Calculated properties

[transition-state theory on rev-vdW-DF2//r2SCAN+rVV10] amorphous SiO₂ film surface with an areal OH density of 4.1/nm², methanesulfonic acid adsorbed, supercell area of 1.45 nm² (remark: not checked against measurements; one patch of a glass that a learned potential made; the slab has a lower form): Arrhenius activation energy of molecular desorption (250 °C) = 1.08 eV, log10 of the rate constant of molecular desorption in s⁻¹ (150 °C) = 5.4, log10 of the rate constant of molecular desorption in s⁻¹ (250 °C) = 7.8, log10 of the rate constant of molecular desorption in s⁻¹ (350 °C) = 9.5, log10 of the rate constant of molecular desorption in s⁻¹ (450 °C) = 10.7
[transition-state theory on rev-vdW-DF2//r2SCAN+rVV10] NH₂/NH-terminated amorphous Si₃N₄ (4.3 NH₂/nm², 4.3 NH/nm²), tetrakis(dimethylamido)molybdenum adsorbed on a full inhibitor layer of acetylacetone (enol) (bound by Hacac + NH2* → C5H7O2* + NH3; 3.4 per nm²), supercell area of 1.16 nm² (remark: not checked against measurements; one patch of a glass that a learned potential made; the slab has a lower form; with estimated vibrations): Arrhenius activation energy of molecular desorption (250 °C) = 0.84 eV, log10 of the rate constant of molecular desorption in s⁻¹ (150 °C) = 9.7, log10 of the rate constant of molecular desorption in s⁻¹ (250 °C) = 11.7, log10 of the rate constant of molecular desorption in s⁻¹ (350 °C) = 12.9